At the PBEsol on HSE06 geometries level, B on Si's site next to interstitial H in 4H-SiC in P63mc (4H polytype, charge -1, spin 1/2, on the hexagonal site of Si, about C3v symmetry, nucleus: Si with 4 C at 1.88 to 1.91 Å, 3.09 Å from the atom with the most spin, mean of 6 alike) (remark: the isotropic part lacks core polarization) shows a ²⁹Si a$_{iso}$ of -6.50 MHz and a b(²⁹Si) (A∥ = a + 2b) of -1.59 MHz.
According to r2SCAN on HSE06 geometries, a defect pair of substitutional silver and the hydrogen interstitial in Si (charge -1, spin 1/2, about Cs symmetry, nucleus: Si with 4 Si at 2.36 to 2.37 Å, 3.84 Å from the atom with the most spin, mean of 2 alike) (remark: not fully relaxed; the isotropic part lacks core polarization) has a ²⁹Si a$_{iso}$ of -32.2 MHz and a b(²⁹Si) (A∥ = a + 2b) of -4.19 MHz.